Computed values

At the DFT (r2SCAN) level, TiTa2C3 in No. 71 shows a field gradient Vzz (Ti) of -0.40 ×10²¹ V/m², a field gradient's asymmetry (Ti) of 0.98, a quadrupole coupling size (Ti) of 2.36 MHz, a highest NQR line (Ti) of 0.454 MHz, a field gradient Vzz (Ta) of -1.64 ×10²¹ V/m² and a field gradient's asymmetry (Ta) of 0.98. At the DFT (r2SCAN) level, Nb3MoGa2C2 in No. 156 shows an elastic constant (C11) of 317 GPa, an elastic constant (C12) of 97.7 GPa, an elastic constant (C13) of 154 GPa, an elastic constant (C33) of 289 GPa, an elastic constant (C44) of 147 GPa and an elastic constant (C14) of 3.3 GPa. According to DFT (r2SCAN), Ti4Pd4Au in No. 139 has a colour CIELAB (L*) of 79, a colour CIELAB (a*) of -1, a colour CIELAB (b*) of 0.00 and a colour CIELAB (C*) of 1. According to DFT (r2SCAN), KCaCuF6 in No. 74 has a net moment of 0.00 μB/atom.